{"compound": "In-Ga-Zn oxide (amorphous, 3:1:1 metal atomic ratio)", "system": "In atom (neighbours O at 2.11, 2.15, 2.18, 2.21 and 2.36 Å; H at 1.84 Å; nearest metal Ga at 3.14 Å; 1.84 Å from the defect) at an O vacancy with one H 3.6 Å away (charge -1; as H on metal; the missing O was bonded to 3 In; the metals nearest to the vacant site are Ga at 1.7 Å, In at 1.7 Å, In at 2.3 Å, In at 3.1 Å and In at 3.1 Å)", "method": "LAK on r2SCAN geometries", "remark": "such values missed their lab check, which had only other elements; a learned potential made the glass; it may ionize in a larger cell; metals trap two of the electrons, and in HSE06 such forms are almost never as stable as charge +1", "¹¹⁵In nuclear quadrupole coupling constant (C_Q) [MHz]": 262, "ηQ": 0.84}
{"compound": "Ru substituting for Ti at the coincidence interface of C54 TiSi2(001) with Ru(0001)", "system": "interfacial solute concentration 1 atom per 0.79 nm², surface meshes matched 1:3, azimuthal rotation 29.9°, epitaxial strains in Ru of 2% and 1.4%, Miller indices for a < b < c", "method": "PBEsol", "remark": "the same calculation in r2SCAN missed its lab check; an idealized interface, with no sites tried inside the Ru; the conductor would break within itself first", "Rice-Wang ΔW_sep per solute, solute retained on the cleaved TiSi2 surface (< 0 embrittling) [eV]": -0.27}